Simulation summary

Crystal  Symmetry  System  Theory  Resistivity–mean free path product in the basal plane [10⁻¹⁶ Ω m²]  Bulk resistivity × MFP, c direction [10⁻¹⁶ Ω m²]
PdTa  P4/mmm  -  optB88-vdW  7.006  7.885
CuZrMg$_2$  P4/mmm  -  r2SCAN  8.036  14.09
Al$_2$IrPt  I$\bar{4}$m2  -  r2SCAN  10.82  12.16
ZnNiLaSi  R3m  same cell size and shape as LaNiZnAl  r2SCAN  13.48  16.20